When V₃GaC₂ in P6₃/mmc is calculated with r²SCAN, the frequency-pressure slope of the highest phonon mode is 2.6 cm-1/GPa, the mode Grüneisen parameter of the highest-frequency phonon is 0.81, the minimum mode Grüneisen parameter γ_min (ω ≥ 50 cm-1) is 0.78 and the B0 is 215 GPa. We ran r2SCAN+rVV10 on Ta2Se in P4/nmm and found that its frequency-pressure slope of the highest phonon mode is 3.3 cm-1/GPa, its mode Grüneisen parameter of the highest-frequency phonon is 1.01, its minimum mode Grüneisen parameter γ_min (ω ≥ 50 cm-1) is 0.28 and its B0 is 67 GPa.